Simulation summary

cassiterite (SnO2) by HSE -> distance from O to Sn (the 3 nearest Sn) 2.06 Å, stretching force constant between O and Sn (the 3 nearest Sn) 7.6 eV/Å², distance from O to O (the nearest O) 2.61 Å, stretching force constant between O and O (the nearest O) 5.0 eV/Å²